Within PBEsol on rescaled r2SCAN geometries, cleavage fracture on a (111) plane decorated with S_Cu substitutional defects in copper (Cu) (No. 225) (6.03 S per nm² or 1 per 3 primitive cells of the plane, neutral cell, cut between atomic planes 2.06 Å apart) (remark: not checked against measurements) is found to have a change in rigid work of separation per S atom relative to the pure crystal of -1.30 eV, a maximum traction under rigid separation (estimated at the r2SCAN peak-traction opening) of 14.8 GPa and a relative change in peak traction compared with the pure crystal, estimated at the r2SCAN peak opening of -37.5 %.